Calculated properties

Q: What does TASK give for interstitial H near the interface of SiO2 on the polar faces of 4H-SiC (model 3) (5.0 Å into the amorphous SiO2 from interface 1, the Si face, (0001), of 4H-SiC against SiO2, bonded to 1 O at charge +1, bonded to 1 Si at charge -1) (remark: one site in one model; shallow levels aren't counted)?
A: The stable charge with the Fermi level at the VBM of 4H-SiC is 1 e and the stable charge with the Fermi level at the CBM of 4H-SiC is -1 e.